compound & case & method & remark & result \\
\hline
amorphous In-Ga-Zn oxide (In:Ga:Zn = 1:1:2) & 18 In atoms, defect-free, quenched sample 8 & r²SCAN & such values missed their lab check, which had only other elements; a learned potential made the glass & overall mean magnitude of the ¹¹⁵In NMR quadrupolar coupling C_Q 206 MHz; mean absolute ¹¹⁵In C_Q of the 8 InO5 sites 213 MHz; mean absolute ¹¹⁵In C_Q of the 8 InO6 sites 173 MHz \\
a-In-Zn-O (cation ratio In:Zn = 1:2) & 24 In atoms, quenched, defect-free, sample ID 3 & r²SCAN & such values missed their lab check, which had only other elements; a learned potential made the glass & overall mean magnitude of the ¹¹⁵In NMR quadrupolar coupling C_Q 180 MHz; mean absolute ¹¹⁵In C_Q of the 9 InO5 sites 203 MHz; mean absolute ¹¹⁵In C_Q of the 14 InO6 sites 169 MHz \\